Simulation summary

CdMnTe$_{2}$ (Cm) (-2% (001) biaxial strain) was studied in PBEsol, where its net magnetic moment equals 0.00 μB/atom. Co$_{4}$Fe$_{4}$Ga$_{4}$NbTa$_{3}$ (P$\bar{4}$3m) (under 2 GPa pressure) was studied in BEEF-vdW, where its net magnetic moment equals 0.25 μB/atom. Co$_{7}$Fe$_{2}$Pt$_{3}$ (Cm) was studied in PBEsol, where its net magnetic moment equals 1.51 μB/atom. Within LDA, Br$_{2}$Cr$_{2}$OS (Pmmn) (under 0.5 GPa pressure) is found to have a net magnetic moment of 1.00 μB/atom. Within HSE06, O$_{6}$RuSr$_{3}$ (C2/m) (uniaxial strain ε = -1% along [100]) is found to have a net magnetic moment of 0.20 μB/atom. CoMn$_{6}$Ni$_{3}$ (P4mm) was studied in SOGGA (remark: doubtful), where its net magnetic moment equals 0.56 μB/atom. Within PBEsol, a sheet of OsReO6 (+0.8% biaxial strain in its plane) is found to have a net magnetic moment of 0.13 μB/atom. Within HSE06, CaMnNa$_{2}$O$_{8}$P$_{2}$ (P$\bar{3}$m1) is found to have a net magnetic moment of 0.36 μB/atom. F$_{6}$VZr (I4/mmm) was studied in PBEsol+U, where its net magnetic moment equals 0.00 μB/atom. Within vdW-DF-cx, Na2MnSnS4 (I-4) (on the lattice of Na2MnSnSe4) is found to have a net magnetic moment of 0.00 μB/atom. Within LDA, FeB (Pnma) (spins 90° spiral) is found to have a net magnetic moment of 0.00 μB/atom. Measurements on FeB (FeB type, Pnma) find a saturation moment per atom of 0.56 μB (bulk magnetic measurements). Co$_{3}$CuNi$_{2}$ (P4mm) was studied in PBEsol, where its net magnetic moment equals 0.98 μB/atom.